Computed values

Task: estimate the r2SCAN+rVV10 result for KSr2LaSe4 in #10.
Answer: 3p orbital population per K atom (occupied states) 6.0, barycentre of the filled part of the K 3p band referenced to the valence band edge Ev -12.51 eV, 5d orbital population per La atom (occupied states) 1.7, 4f orbital population per La atom (occupied states) 0.2, barycentre of the filled part of the La 4f band referenced to the valence band edge Ev -1.03 eV and 4p orbital population per Se atom (occupied states) 5.2

Q: What does r2SCAN+U give for RbLi6NpO6 in R-3m?
A: The Bader partial charge averaged over Rb sites is 0.78 e, the Bader partial charge averaged over Li sites is 0.88 e, the Bader partial charge averaged over Np sites is 2.63 e and the Bader partial charge averaged over O sites is -1.45 e.

Task: estimate the r²SCAN result for Mg2Pd3Ag in Cmmm.
Answer: real relative permittivity (n² − k²) at 633 nm -7.5 and imaginary part of the dielectric function at 633 nm 14

Q: What does r²SCAN give for Mg3Pt4Ge4 in #71?
A: The volume-specific absorption cross-section σ_abs/V of a small sphere in H₂O (400–700 nm) is 18 μm²/μm³ and the volume-specific absorption cross-section σ_abs/V of a small sphere in H₂O (700–1350 nm) is 5.4 μm²/μm³.